| Formula | Symmetry | System | Theory | Superconducting critical temperature Tc at a hole concentration of 0.1 per atom in r2SCAN [K] | Tc (anisotropic, r2SCAN, 0.1 holes/atom) [K] | r2SCAN λep at a hole doping of 0.1 h⁺/atom | Logarithmic average phonon frequency ω_log at 0.1 holes per atom in r2SCAN [meV] |
|---|---|---|---|---|---|---|---|
| Cs2Sn2S3 | I213 | carriers: holes, per-atom: 0.1 | r²SCAN | 10.2 | 10.7 | 1.59 | 5.9 |
| NaSm3SiS7 | P6_3 | carriers: holes, per-atom: 0.1 | r²SCAN | 1.3 | 1.4 | 0.46 | 15.3 |
| ordered BeSe0.5S0.5 | I-42d | carriers: holes, per-atom: 0.1 | r²SCAN | 7.4 | 7.3 | 0.63 | 27.5 |
| LiBeSb | P63mc | carriers: holes, per-atom: 0.1 | r²SCAN | 0.3 | 0.2 | 0.33 | 26.7 |
| GaS | Pnnm | carriers: holes, per-atom: 0.1 | r²SCAN | 1.0 | 1.3 | 0.43 | 16.1 |
| LiAgIn2Se4 | I-4 | carriers: holes, per-atom: 0.1 | r²SCAN | 0.8 | 0.8 | 0.54 | 5.4 |
| MoTeSe | R3m | carriers: holes, per-atom: 0.1 | r²SCAN | 6.0 | 7.2 | 0.74 | 13.6 |
| Sm3MgAlS7 | P6_3 | carriers: holes, per-atom: 0.1 | r²SCAN | 0.2 | 0.2 | 0.35 | 14.9 |
| LiBaAgSiTe4 | I-4 | carriers: holes, per-atom: 0.1 | r²SCAN | 2.2 | 2.5 | 0.65 | 7.7 |
| RaAg2GeO4 | I222 | carriers: holes, per-atom: 0.1 | r²SCAN | 0.0 | 0.0 | 0.29 | 13.1 |
| rock-salt CaTe | Fm-3m | carriers: holes, per-atom: 0.1 | r²SCAN | 0.0 | 0.0 | 0.19 | 8.9 |